DFT results

tetragonal MnZn (P4/mmm), lattice fixed to that of MnAl
functional: DFT-LDA
density of states within about 0.2 eV of the Fermi energy: 0.819 states/eV per atom
average Fermi velocity: 3.700 10⁵ m/s
spin polarization near the Fermi level: -46.68 %
largest atomic spin magnetic moment: 2.834 Bohr magnetons
experiment: unstrained Mn0.50Zn0.50 (alloy, β1, CsCl type, Pm-3m): ordered moment 3.4 μB (for Mn, canted, total Mn moment, neutron diffraction)

rhombohedral Sc₂Rh₄ZnPb (R-3m)
functional: DFT-LDA
density of states within about 0.2 eV of the Fermi energy: 0.264 states/eV per atom

zinc blende CoN, +2% biaxial strain parallel to (110)
functional: v2-sregTM
density of states within about 0.2 eV of the Fermi energy: 0.749 states/eV per atom
average Fermi velocity: 4.714 10⁵ m/s

rhombohedral Pd₂Se₃ (R-3m), at a pressure of 1 GPa
functional: rVV10
density of states within about 0.2 eV of the Fermi energy: 0.573 states/eV per atom

cubic CoIr₃ (Pm-3m), -1.2% biaxial strain parallel to (001)
functional: r2SCAN meta-GGA
density of states within about 0.2 eV of the Fermi energy: 1.347 states/eV per atom
average Fermi velocity: 4.175 10⁵ m/s
strain energy per atom: 7.516 meV atom⁻¹
average in-plane stress (tensile positive): -7.552 GPa

monoclinic Y₂WMoSi₂C (Cm), -1% [001] uniaxial strain
functional: DFT-LDA
density of states within about 0.2 eV of the Fermi energy: 0.278 states/eV per atom

SrAuP (I-4m2)
functional: AM05+U+SOC
density of states within about 0.2 eV of the Fermi energy: 0.199 states/eV per atom

tetragonal Ti₂TaVN₂ (P4mm)
functional: r²SCAN+rVV10
density of states within about 0.2 eV of the Fermi energy: 0.476 states/eV per atom